{"compound": "S4Sm3", "space_group": "I-43d", "method": "HISS", "largest local magnetic moment (spin contribution) [μB]": 5.232}